1. Al3 Co1 Ni1 Rh1 (P4mm), (110) surface plane, slab thickness = 8.2 Å: BEEF-vdW density of states within about 0.2 eV of the Fermi level 0.458 states/eV per atom, spin polarisation near the Fermi level -3.22 %, largest spin moment on one atom 0.330 μB
2. Cu2 Y1 Zn1 (Pnma), (100) surface plane, slab thickness = 10.2 Å: HSE12+SOC (remark: doubtful: it includes the strain energy of another functional's geometry) surface energy 1.36 J/m²
3. Cs2CaI4 (I4/mmm): r²SCAN hole mass (harmonic mean over directions) 1.824 m_e
4. Ni3C (R-3c): HSE06 density of states within about 0.4 eV of the Fermi level 0.357 states/eV per atom
5. Li2BaAs2 (I4/mmm), (100) surface, 9.0 Å film: r²SCAN electron affinity 2.36 eV
6. Rh4 Sc2 Sn1 Zn1 (R-3m), (10-10) surface plane, slab thickness = 5.1 Å: optPBE-vdW density of states within about 0.2 eV of the Fermi level 0.560 states/eV per atom
7. V2AlC MAX phase (P63/mmc), Cr substituting for Al, 25% Cr: PBEsol lattice constant a 2.870 Å, lattice constant c 12.91 Å, mean distance from the doped site to its 12 nearest neighbours 2.754 Å, change in volume per atom -2.022 %
8. Co5InRhNi (Pm): HSE12s magnetic moment 1.49 μB per atom
9. Ba1 Ir2 Sn2 (I4/mmm): BEEF-vdW density of states within about 0.2 eV of the Fermi level 0.350 states/eV per atom
10. S1 Te1 W1 (F-43m), (110) surface plane, slab thickness = 9.0 Å: r²SCAN surface energy 0.92 J/m²
11. Ag8 Mg1 Sn2 (C2/m), (110) surface plane, slab thickness = 11.8 Å: HSE12s (remark: doubtful: it includes the strain energy of another functional's geometry) surface energy 0.85 J/m²
12. Mo2 S8 V1 Zr1 (Imm2), Sc_Mo center, 1/4 substitution: r²SCAN density of states within about 0.4 eV of the Fermi level 0.391 states/eV per atom, spin polarisation near the Fermi level 20.41 %, net spin moment of the cell 3.564 μB, largest spin moment on one atom 1.045 μB
13. F4 In2 Pb1 (I4/mmm), sheet, 2 ML: r²SCAN electron affinity 3.46 eV
14. Au1 Ni2 Zn1 (Pmmn): PBEsol (remark: without LO-TO splitting) highest zone-center phonon 243 cm⁻¹
15. Ru3 Ti4 W1 (P4/mmm), (110) surface plane, slab thickness = 10.8 Å: SG4 density of states within about 0.2 eV of the Fermi level 0.899 states/eV per atom
16. Rh3 V1 (P6_3/mmc), (0001) surface plane, slab thickness = 8.5 Å: HSE06 work function 5.11 eV
17. ZrScPd16 (C2/m): r²SCAN density 11.06 g/cm³, mean distance to the nearest neighbour 2.783 Å, lattice constant a 9.251 Å, lattice constant b 8.370 Å, lattice constant c 7.880 Å, β of the conventional cell 115.2 °
18. bismuth selenoiodide (P2_1/m), sheet, 2 ML: rVV10 cleavage energy 0.31 J/m²
19. As1 Au3 Cs1 Rb2 Sb1 (Cm): PBEsol onset of strong absorption (10 per μm) 1.748 eV, reflectance at 589 nm 42.91 %, refractive index at 589 nm 3.967, extinction coefficient at 589 nm 1.767, refractive index at 193 nm 1.257, extinction coefficient at 193 nm 1.293
20. TiCu2 (Cmcm), (100) surface, 15.7 Å film: HISS (remark: doubtful: it includes the strain energy of another functional's geometry) surface energy 2.41 J/m²
21. CuCd2GaTeS3 (Cm): HSE06 electron effective mass 0.15 electron masses
22. Hf4 N7 Ti1 Zr2 (R3m): PBEsol bulk modulus 277 GPa
23. Ba2Pt (R-3m), (11-20) surface, 13.5 Å film: PBEsol work function 2.36 eV
24. NaLa2TaO6 (R3), S substituting for O (site 1 of 2), 1 in 24: r²SCAN (remark: doubtful: it includes the strain energy of another functional's geometry) substitution energy 3.52 eV
25. tungsten telluride (P-6m2), sheet, 2 ML: r²SCAN ionization energy 4.84 eV
26. Co1 Cr2 Te4 (C2/m), (001) surface plane, slab thickness = 11.6 Å: PBEsol density of states within about 0.2 eV of the Fermi level 0.660 states/eV per atom, spin polarisation near the Fermi level 37.53 %, largest spin moment on one atom 3.232 μB
27. Al3 In1 N6 Sc2 (Pmm2), P_N center (next to 4 Al and 2 In), 1/24 substitution: PBEsol (remark: doubtful: the cell isn't fully relaxed) calculated widest gap near the Fermi level 1.010 eV, calculated gap between filled and empty levels 1.010 eV
28. Co1 Hf1 Ru1 Sc1 (P4mm), Zr_Hf center, 1/8 substitution: r²SCAN (remark: doubtful) net spin moment of the cell 2.936 μB
29. Ta2RuCo3Ni2 (Cmmm): PBEsol volume 12.2 Å³ per atom
30. Ni6 Ta1 Zn1 (P-6m2), Au_Zn center, 1/6 substitution: HISS density of states within about 0.4 eV of the Fermi level 0.290 states/eV per atom
31. La4 Se5 Sr1 (I4/mmm): r²SCAN density of states within about 0.2 eV of the Fermi level 0.526 states/eV per atom
32. Ca1 F4 Mg1 (C2/c), v_Mg^× center, pure-element reservoirs, 24-atom supercell: r²SCAN+D3(BJ) (remark: doubtful: it includes the strain energy of another functional's geometry) formation energy 13.45 eV